Computed values

r²SCAN+rVV10//rev-vdW-DF2 run on CH3C(CH)CH3* on the Si-terminated hexagonal MoSi2(10-11) surface (remark: the same calculation in rev-vdW-DF2 missed its lab check) finished: formation energy (against CH4(g) and H2(g)) = 2.91 eV
rev-vdW-DF2 run on Ru(C2H5)* on Ru(10-11) (remark: this method missed its lab check) finished: formation energy (against Ru(s), CH4(g) and H2(g)) = 1.28 eV
rev-vdW-DF2 run on CH3C(O)CC(CH)O* on Ir(211) (remark: this method missed its lab check) finished: formation energy (against CH4(g), H2O(g) and H2(g)) = 4.68 eV
RPBE//rev-vdW-DF2 run on SiHF(ads) on IrSi(011) (b < a < c setting) with outermost Si layer (remark: the same calculation in rev-vdW-DF2 missed its lab check) finished: formation energy (against HF(g), SiH4(g) and H2(g)) = -2.02 eV
HSE06 (relaxed in HSE06) run on F_O defect in amorphous InGaZnO4, at an O site originally bonded to Ga at 1.92 Å, Zn at 1.94 Å, Zn at 1.99 Å, Zn at 2.06 Å, Fermi level at the conduction band minimum, against ½F2 and ½O2 (remark: a learned potential made the glass; not checked against measurements; one site in one model) finished: formation energy (charge +1) = -0.29 eV, formation energy (charge -1) = 1.19 eV
HSE06 (relaxed in HSE06) run on interstitial O in amorphous In-Zn oxide (In:Zn = 5:1), at a site where it rests at charge 0 as a peroxide ion, with O bonded to In at 2.11 Å, In at 2.17 Å, and O bonded to In at 2.12 Å, In at 2.16 Å, Fermi level at the conduction band minimum, against ½O2 (remark: a learned potential made the glass; not checked against measurements, and a related check on crystals missed; one site in one model) finished: formation energy (charge 0) = 0.76 eV
r2SCAN run on C on Si's site near the interface of nitrided SiO2 on 4H-SiC(11-20), 6.8 Å into the 4H-SiC from interface 2, at a site bonded to 4 C, Fermi level at the VBM of 4H-SiC, against graphite and Si (remark: one site in one model; not checked against measurements) finished: formation energy (charge 0) = 3.79 eV
rev-vdW-DF2 run on SiHOH adsorbed on Ru/Si-terminated CsCl-type RuSi(110) (remark: this method missed its lab check) finished: formation energy (against H2O(g), SiH4(g) and H2(g)) = -1.71 eV
rev-vdW-DF2 run on SiHF* on Mo(321) (remark: this method missed its lab check) finished: formation energy (against HF(g), SiH4(g) and H2(g)) = -3.29 eV
r²SCAN+rVV10//rev-vdW-DF2 run on O* on Rh(111) with 6.0 pre-adsorbed CH3C* per nm², 1.01 nm² cell (remark: the same calculation in rev-vdW-DF2 missed its lab check on clean surfaces; the slab's lower magnetic state isn't used) finished: formation energy (against H2O(g) and H2(g)) = 0.43 eV, change in adsorption energy from the clean surface (positive if weaker) = 0.27 eV
rev-vdW-DF2 run on Hf(N(CH3)2) adsorbed on Hf/N-terminated HfN(100) (remark: this method missed its lab check; the program warned about an electronic state) finished: formation energy (against Hf(s), CH4(g), NH3(g) and H2(g)) = 1.98 eV
HSE06 run on O-vacancy defect in an a-In-Ga-O film composition of In:Ga = 1:5 (atomic), mean over 14 sites with 3 Ga around the O site, Fermi level at the conduction band minimum, against ½O2 (remark: a learned potential made the glass; not checked against measurements) finished: formation energy (charge +2) = 4.14 eV
r2SCAN run on amorphous gallium zinc oxide (2:1 Ga:Zn) with one O replaced by N, at an O site originally bonded to Ga at 1.86 Å, Ga at 1.92 Å, Ga at 2.02 Å, Fermi level at the conduction band minimum, against ½N2 and ½O2 (remark: a learned potential made the glass; not checked against measurements, and a related check on crystals missed; a single hole may be bound too weakly; one site in one model) finished: formation energy (charge 0) = 4.52 eV
optB88-vdW//rev-vdW-DF2 run on SiCl2I(ads) on Si-terminated WSi2(112), tetragonal phase (remark: the same calculation in rev-vdW-DF2 missed its lab check) finished: formation energy (against HCl(g), SiH4(g), HI(g) and H2(g)) = -3.70 eV
HISS run on near-interfacial H_i defect in an a-Al2O3/a-InGa3Zn2O8 stack, 3.0 Å into the amorphous InGa3Zn2O8 from interface 2, bonded to 1 O at charge +1, bonded to 1 Ga + 1 In at charge -1, Fermi level at the VBM of amorphous InGa3Zn2O8, against H2 molecules (remark: one site in one model; its depth differs with its charge; not checked against measurements) finished: formation energy (charge +1) = -3.83 eV
HISS run on oxygen vacancy near the a-HfO2/a-InGa3Zn2O8 interface, 6.3 Å into the amorphous InGa3Zn2O8 from interface 1, at a site bonded to 2 Ga + 1 In, Fermi level at the VBM of amorphous InGa3Zn2O8, against O2 molecules (remark: one site in one model; a nearby site is lower; a lower state of another sort isn't counted; a lower structure may be missing; not checked against measurements) finished: formation energy (charge +2) = -1.16 eV